Sb2Se [P-3m1] / rev-vdW-DF2 / heat of formation -0.14 eV atom⁻¹
YLu$_2$ [R$\bar{3}$m, no. 166] / DFT (r2SCAN) / heat of formation 0.04 eV atom⁻¹